Computed values

At the r²SCAN+rVV10 level, magnesium fluorosulfate (P-3) (at 300 K) shows a 4ph percentage of the scattering rate of heat-carrying modes of 13 and a coherence contribution to lattice thermal conductivity in percent of 9. At the r²SCAN + spin-orbit coupling level, FeRh₄CuAl₂ (P4/mmm) shows a Fe orbital moment for magnetization along the c axis of 0.059 μ_B, a Rh orbital moment for magnetization along the c axis of 0.021 μ_B, an orbital magnetic moment of iron with spins along the a axis of 0.048 μ_B and an orbital magnetic moment of rhodium with spins along the a axis of 0.025 μ_B. At the r2SCAN meta-GGA level, Y₃Mg₂RhPt₂Zn (Amm2) shows a Pt-site V_zz of 18.6 ×10²¹ V/m² and a Pt quadrupolar asymmetry parameter η_Q of 0.54. At the r2SCAN meta-GGA level, La₂CoZnC (P4/mmm) shows an average on-site plus induced spin moment μ_s per Co of 1.25 μ_B.